Simulation summary

1. Al on Ga's site near the interface of amorphous HfO2 on amorphous InGa3Zn2O8, 1.1 Å into the amorphous InGa3Zn2O8 from interface 1: HSE06 hybrid DFT (remark: one site in one model; shallow levels aren't counted) only stable charge state within the gap of amorphous InGa3Zn2O8 0.00 e